First-principles data

the Cs4MgF6(11-20) surface (No. 167) was studied in r²SCAN+rVV10, where its E_surf equals 0.33 J m-2.

Within r²SCAN+U+rVV10, the Ca2TaMoO6(010) surface (No. 11) is found to have an E_surf of 1.58 J m-2.